Simulation summary

Formula	Space group	System	Functional	Magnetic moment [μB/atom]
TaMnNi₅Rh	Pmmm, No. 47	+1.6% uniaxial strain along [010]	vdW-DF-C09	0.52
CoFeAl	I4mm	-	BEEF-vdW	1.15
CsCrSb2S7	C2	spins 120° spiral	LDA	0.00
YLuCr₂O₈	I4̄m2, No. 119	spins ferromagnetic	OFR2	0.17
Pd₄NiCoSn₂	Pmmm, No. 47	-	r²SCAN	0.20
HfZrMoTiO₈	P222, No. 16	+0.8% uniaxial strain along [010]	r2SCAN+D3(BJ)	0.17
NaLiCuF₆	P312, No. 149	-	WC	0.11
Mn₃FeAl₄	P4/mmm, No. 123	-4.5% uniaxial strain along [001], other dimensions held	r²SCAN	0.82
Mo₂VSe₂Te₄	P3m1, No. 156	+2% biaxial strain in the (0001) plane	r2SCAN+SOC	0.13
NdPd2Sn2	I4/mmm	-	PBEsol+SOC	0.71
HfMnRhFe	P4̄2m, No. 111	-	r²SCAN	1.45
FeCo₄Pt	F4̄3m, No. 216	on the lattice of NbCo4Pt	PBEsol	1.70
BaCo₆As₂	P4/mmm, No. 123	-	r²SCAN	1.08
MnTiF₆	R3̄, No. 148	-	PBEsol+SOC	0.62
TiCoAl	P6̄2m, No. 189	-	rMS-RPBEl	0.03
TiMn₂Se₆	P3̄m1, No. 164	at 4 GPa	HSE12	0.67